Crystal & System & Theory & Remark & Result \\
\hline
clean molybdenum (110) surface & Mo(CO)6 adsorbed on a full inhibitor layer of pivalic acid (bound by tBuCOOH → C5H9O* + O* + ½ H2; 2.6 per nm²), less one molecule per cell,, 1.54 nm² surface unit cell, gas-phase pressure of 10 Pa & transition-state theory on rev-vdW-DF2//r2SCAN+rVV10 & not checked against measurements; with estimated vibrations & log10 of the equilibrium fractional coverage by the intact molecule, ignoring reactions (250 °C) -8.7 \\
Y–O bond cleavage in Y(OH)F(H2O)-OY(OH)2(H2O) (a cluster model of Y2O3) by HF2⁻ in aqueous solution & with 3 more explicit water molecules and 1 mol dm⁻³ etchant, entering group attaches to the metal first, not the most favourable route found & PBE0-D3(BJ)/SMD//B3LYP-D4 & this method missed its lab check; the metal has fewer neighbors than in many solids, so may react far more easily than its film; the metal may hold too few waters; ωB97M-V's barriers on metals are below measured ones; forms with a further bridge, which can be much lower, were left out & Gibbs energy barrier at 25 °C (largest rise from the reactants or any minimum reached first) 40.0 kJ/mol \\
intralayer Ti interstitial in free-standing monolayer 2H-WSe2 & - & rev-vdW-DF2 & the same atoms are lower as another defect; not checked against measurements & formation energy when neutral (from hcp Ti) 3.20 eV \\
β-Ga2O3(010), hydroxylated, terminal OH 5.8 nm⁻², bridging OH 5.8 nm⁻² & reaction O-H* + Sn(tBu)(NMe2)3 → O-Sn(tBu)(NMe2)2* + HNMe2 (first ligand exchange), slab model with a 1.37 nm² lateral cell & RPBE//r2SCAN+rVV10 & r2SCAN+rVV10 missed its lab check on barriers; other bonds change too & activation barrier (from the adsorbed state) 0.15 eV; transition-state energy (relative to the separated reactants) 0.54 eV; reverse barrier (from the adsorbed products) -0.36 eV \\
Er-substituted m-phase HfO2 (P21/c) with an Er cation fraction of 6.25% and a compensating O-vacancy fraction of 1.56% & +2% biaxial strain relative to the polar phase's (111) plane, lowest-energy orientation for this phase, one Hf30Er2O63 SQS cell & r2SCAN+rVV10 & - & mean Bader charge of Er 2.20 e; mean Bader charge of Hf 2.71 e; mean Bader charge of O -1.36 e \\
amorphous oxide with a metal composition of In:Ga:Zn = 2:1:2 & O atom (bonded to 2 In and 2 Zn; 3.51 Å from the defect) at an O vacancy holding one H (charge +1; as H on metal; the missing O was bonded to 2 In and 2 Zn; nearest metals Zn at 1.8 Å, Zn at 1.9 Å, In at 2.2 Å, In at 2.6 Å and Ga at 3.4 Å) & r2SCAN meta-GGA & such values missed their lab check; a learned potential made the glass & quadrupole coupling C_Q of ¹⁷O -1.07 MHz; field-gradient asymmetry η 0.88 \\
amorphous SiO2 surface with an OH density of 4.1 nm⁻² & reaction O-H* + Hf(NMe2)4 → O-Hf(NMe2)3* + HNMe2 (Hf(NMe2)4 = tetrakis(dimethylamido)hafnium) at a full inhibitor layer of pivalic acid (bound by tBuCOOH + OH* → C5H9O2* + H2O; 2.8 per nm²), 1.45 nm² surface unit cell, gas-phase pressure of 10 Pa & transition-state theory on rev-vdW-DF2//r2SCAN+rVV10 & not checked against measurements; an unconfirmed saddle; one patch of a glass that a learned potential made; the slab has a lower form; with estimated vibrations & log10 of the net rate per site in s⁻¹, ignoring competing reactions (150 °C) -9.4; log10 of the net rate per site in s⁻¹, ignoring competing reactions (250 °C) -9.0; log10 of the net rate per site in s⁻¹, ignoring competing reactions (350 °C) -8.8 \\
Lu,Ta-codoped polar orthorhombic Hf0.5Zr0.5O2 (Pca2₁) with 12.5% Lu and 12.5% Ta on the cation sites & zero external stress, single Hf12Zr12Lu4Ta4O64 SQS cell, concerted ferroelectric switching via tetragonal geometry & GGA-PBEsol & not checked against measurements & switching barrier 51.7 meV per formula unit; energy of the reversed state relative to the start, with the dopants left in place -2.1 meV per formula unit; spontaneous polarization (half the charge switched along c) 54.2 μC/cm² \\
Sn-substitutional In in freestanding ML 1T-SnSe2 & - & rev-vdW-DF2 & a carrier spreads over the cell; one charge is never the lowest in HSE06 (negative U); such values missed their lab check & transition level above valence band (+1/0) 0.11 eV; transition level below conduction band (+1/0) 0.60 eV; transition level relative to the vacuum level (+1/0) -6.07 eV; transition level above valence band (0/-1) 0.39 eV; transition level below conduction band (0/-1) 0.32 eV; transition level relative to the vacuum level (0/-1) -5.79 eV \\
bare W(110) & reaction Hf(NMe2)4 → Hf(NMe2)3* + NMe2* (Hf(NMe2)4 = tetrakis(dimethylamido)hafnium) at a full inhibitor layer of 3-hexyne (bound by hexyne → C6H9* + ½ H2; 3.4 per nm²), less one molecule per cell,, 1.48 nm² cell, gas at 10 Pa & transition-state theory on r2SCAN+rVV10 & not checked against measurements; the product can fall back, so it assumes a further step that takes 1 s; with estimated vibrations & log10 of the net rate per site in s⁻¹, ignoring competing reactions (150 °C) -15.6; log10 of the net rate per site in s⁻¹, ignoring competing reactions (250 °C) -16.4; log10 of the net rate per site in s⁻¹, ignoring competing reactions (350 °C) -16.9 \\
gas-phase reaction Rh(MeCp)(cod) → Rh(MeCp) + cod & cod: 1,5-cyclooctadiene & r2SCAN-D4//PBE0-D3(BJ) & not checked against measurements & bond dissociation enthalpy at 298 K 385.8 kJ/mol \\
polar orthorhombic (Pca21) ZrO2 with Sc on 3.12% of the cation sites and Ta on 3.12% of the cation sites & stress-free, one quasi-random Zr30ScTaO64 cell & DFT-LDA & not checked against measurements & mean optical permittivity 5.52 \\
gas-phase reaction SiCl3(hmds) → SiCl3 + hmds & hmds: bis(trimethylsilyl)amido & ωB97M-V//PBE0-D3(BJ) & not checked against measurements & bond dissociation enthalpy at 298 K 479.1 kJ/mol; Gibbs energy of reaction at 298 K and 1 bar 412 kJ/mol; Gibbs energy of reaction at 500 K and 1 bar 366 kJ/mol; Gibbs energy of reaction at 700 K and 1 bar 320 kJ/mol \\
gas-phase dissociative electron attachment e⁻ + Ta(NtBu)(NH2)2 → Ta(NH2)2 + NtBu⁻ & - & B2GP-PLYP-D3(BJ)//ωB97X-D3(BJ) & not checked against measurements & thermochemical threshold energy at 0 K 6.02 eV \\
clean GaN(10-10) surface & etch step *GaCl + HCl(g) → *GaCl-Cl + H (on 1 N) (HCl splitting its H-Cl bond; once the site has reacted with 1 HCl), simulation box with 0.99 nm² in-plane area & HSE06-D3(BJ)//r2SCAN+rVV10 & not checked against measurements; other bonds change too & reaction energy (from the separated reactants to the product) -2.66 eV \\
isolated neutral Pd–Hf atom pair & lowest-energy state found, μ > 0 for Hf(δ+) polarity & scalar-relativistic r2SCAN & - & dipole moment (0.35 Å apart) 2.69 D; dipole moment (0.4 Å apart) -0.94 D; dipole moment (0.45 Å apart) -0.52 D; dipole moment (0.5 Å apart) 1.44 D; dipole moment (0.6 Å apart) 3.05 D; dipole moment (0.7 Å apart) 0.21 D \\